Within DFT-HSE06, a (101) slab of Mo4BSi [P4/mcc, tetragonal] (7.4 Å slab) is found to have a calculated band gap of 0.00 eV.
Within DFT-PBEsol, the (10-11) surface of W4Ni9 [R-3m] (3.9 Å film) is found to have a density of states within about 0.2 eV of the Fermi level of 1.368 states/eV per atom.
A C dopant on a B site in La2Pd6B [R-3m, rhombohedral] (1 in every 4 substituted) was studied in DFT-PBEsol, where its substitution energy equals 2.24 eV.
A (101) slab of CaPd2Au4 [I4/mmm, tetragonal] (12.7 Å slab) was studied in DFT-HSE06 (remark: doubtful), where its density of states within about 0.2 eV of the Fermi level equals 0.204 states/eV per atom.